crystal & symmetry & theory & remark & result & lab value \\
\hline
LiIn5Se8 & F-43m & G0W0 with the Wannier-Mott model (from r2SCAN) & with the binding by the Wannier-Mott model & calculated G0W0+BSE optical gap 0.85 eV & - \\
Li4Mg24Zn8Hf3O40 & P1 & G0W0 with the Bethe-Salpeter equation (from r2SCAN) & - & calculated G0W0+BSE optical gap 4.28 eV; lowest direct exciton energy (G0W0+BSE) 4.30 eV; calculated E$_{b}$ of the optical-gap exciton 1.45 eV & - \\
InLiMg$_{3}$O$_{5}$ & Cmcm, #63 & G0W0 with the Bethe-Salpeter equation (from r2SCAN) & estimated for the indirect exciton, with the direct one at 5.49 eV & calculated G0W0+BSE optical gap 4.84 eV & - \\
SmTaO4 & C2/c & G0W0 with the Bethe-Salpeter equation (from r2SCAN) & estimated for the indirect exciton, with the direct one at 5.48 eV; 4f levels left out & calculated G0W0+BSE optical gap 5.31 eV & optical gap 3.68 eV (diffuse reflectance) \\
CaHgMo$_{2}$O$_{8}$ & I$\bar{4}$, #82 & G0W0 with the Bethe-Salpeter equation (from r2SCAN) & estimated for the indirect exciton, with the direct one at 3.25 eV & calculated G0W0+BSE optical gap 3.17 eV & - \\
Au$_{3}$Mg$_{2}$O$_{6}$Sb & C2/m, #12 & G0W0 with the Wannier-Mott model (from r2SCAN) & estimated for the indirect exciton, with the direct one at 1.80 eV, and with the binding by the Wannier-Mott model & calculated G0W0+BSE optical gap 1.59 eV & - \\
Dy$_{4}$O$_{5}$S & P$\bar{3}$m1, #164 & G0W0 with the Bethe-Salpeter equation (from r2SCAN) & estimated for the indirect exciton, with the direct one at 4.70 eV; 4f levels left out & calculated G0W0+BSE optical gap 4.61 eV & - \\
Cs2PbTe2 & Ibam & G0W0 with the Bethe-Salpeter equation (from r2SCAN) & - & calculated G0W0+BSE optical gap 2.23 eV; lowest direct exciton energy (G0W0+BSE) 2.23 eV; calculated E$_{b}$ of the optical-gap exciton 0.51 eV & - \\